CH3NC(CH2)NCH3(ads) → CH3NC(CH2)NCH2(ads) + H(ads) on the Ru(10-11) surface | harmonic transition-state theory on rev-vdW-DF2 (remark: this method missed its lab check on barriers) | log10 of the forward rate constant in s⁻¹ at 200 °C: 7.8 | log10 of the forward rate constant in s⁻¹ at 300 °C: 8.7 | log10 of the forward rate constant in s⁻¹ at 400 °C: 9.3 | log10 of the reverse rate coefficient in s⁻¹ per surface site at 300 °C, for unit coverages of the reacting species: 5.9
the reaction N(CH3)2* → CH3NCH2* + H* on Mo(111) | harmonic transition-state theory on optB88-vdW//rev-vdW-DF2 (remark: the same calculation in rev-vdW-DF2 missed its lab check on barriers) | log10 of the forward rate constant in s⁻¹ at 200 °C: 6.5 | log10 of the forward rate constant in s⁻¹ at 300 °C: 7.6 | log10 of the forward rate constant in s⁻¹ at 400 °C: 8.3 | log10 of the reverse rate coefficient in s⁻¹ per surface site at 300 °C, for unit coverages of the reacting species: 4.3
surface step N2H4* + F* → NH2NH* + HF* on an Ir(111) slab carrying 7.8 preadsorbed F atoms per nm², periodic surface cell of 1.03 square nanometres | harmonic transition-state theory on r²SCAN+rVV10//rev-vdW-DF2 (remark: the same calculation in rev-vdW-DF2 missed its lab check on clean surfaces' barriers; a lower minimum lies just before the saddle; may be too fast, as any rise to the separated fragments isn't counted) | lg(kf/s⁻¹) at 200 °C, site-normalised, unit coverages: 7.9 | lg(kf/s⁻¹) at 300 °C, site-normalised, unit coverages: 8.8 | lg(kf/s⁻¹) at 400 °C, site-normalised, unit coverages: 9.5
RhCl(CO)2* dissociation to RhCl(CO)* + CO* on CO-precovered Rh(111) (7.9 CO nm⁻²), periodic surface cell of 1.01 square nanometres | harmonic transition-state theory on r²SCAN+rVV10//rev-vdW-DF2 (remark: the same calculation in rev-vdW-DF2 missed its lab check on clean surfaces' barriers; an adsorbed state may be short-lived; the slab's lower magnetic state isn't used; may be too fast, as any rise to the separated fragments isn't counted) | log10 of the forward rate constant in s⁻¹ at 200 °C: 9.2 | log10 of the forward rate constant in s⁻¹ at 300 °C: 9.8 | log10 of the forward rate constant in s⁻¹ at 400 °C: 10.2